NiPdGe$_2$ in Pmn2$_1$, orthorhombic, (001)-plane biaxial strain: -1.5%
functional: LDA
V/N: 14.1 Å3/atom